Compound & Symmetry & Case & Method & Result \\
\hline
CdGeK$_2$Se$_4$ & - & (100) thin film, approximately 8 Å thick, indexed in the ordered unit cell, with Te on the outermost Se sites & PBEsol+D3(BJ) & ionization energy 5.07 eV \\
MnPt$_2$Ta(100) & I4/mmm, no. 139 & 5.8-Å-thick slab & BEEF-vdW & density of states within about 0.2 eV of the Fermi level 0.846 states/eV per atom; spin polarisation near the Fermi level -7.67 %; largest spin moment on one atom 3.982 μB \\